Calculated properties

## Ni2CrWO8 in Amm2
r²SCAN with the gap of HSE06, with independent particles results
k_film(193 nm): 1.13
index of refraction of the film at 193 nm: 2.22

## rhombohedral MnNi2S3 in R3m, No. 160
r²SCAN with the gap of HSE06, with independent particles results
k_film(193 nm): 1.36
index of refraction of the film at 193 nm: 2.35